Task: estimate the rVV10 result for monoclinic C$_{13}$H$_{10}$N$_4$O$_5$ (C2) (at 1 GPa) (remark: doubtful).
Answer: electron effective mass 3.12 m_0